TPSS run on Ba4PbO5 (I4), +2% biaxial strain in the (001) plane finished: calculated band gap = 2.5 eV
HSE run on MgCN2 (R-3m), -2% uniaxial strain along [11-20] finished: calculated band gap = 4.9 eV